First-principles data

When Al4PNSb2 (P-4m2) is calculated with HSE06 (remark: without LO-TO splitting), the highest optical phonon frequency at Γ is 470 cm⁻¹.